DFT results

r²SCAN predicts that the (210) surface plane of Be2Si2SbAs3 (#5) has a surface energy of 0.95 J/m².

r2SCAN+rVV10 predicts that the (100) surface plane of Pb2K2Te3 (#199) has a surface energy of 0.33 J/m².

rev-vdW-DF2 gives the (0001) surface plane of InTe2 (#164) a surface energy of 0.29 J/m².

r²SCAN gives the (001) surface plane of FeGd2N3 (#71) a surface energy of 1.38 J/m².